DFT results

Q: What does r2SCAN with HSE06 band edges give for an interstitial H atom in orthorhombic zinc monoantimonide (No. 61) (in the growth limit that most favours this defect)?
A: The formation energy with the Fermi level at midgap is 1.58 eV.